Calculated properties

Hf3CuZn12 in #123 | r²SCAN | width of the hyperbolic frequency range: 0.00 eV | ⟨ε_2^inter⟩ (800–2500 nm): 44
Pt2Cu3Ga in C2/c | r²SCAN | R(450 nm): 54 % | R(550 nm): 59 % | R(633 nm): 62 % | R(650 nm): 62 %
LaNbSn in #129 | r²SCAN | R(450 nm): 48 % | R(550 nm): 54 % | R(633 nm): 52 % | R(650 nm): 52 %
ZnBe3Se4 in #215 | r²SCAN shifted to the HSE06 gap | static refractive index n(0): 2.39 | ε_∞: 5.70 | refractive index at 589 nm: 2.48 | Abbe's number: 21 | direct absorption edge (α = 1 μm⁻¹): 3.99 eV | theoretical absorption onset relative to the band gap: 0.43 eV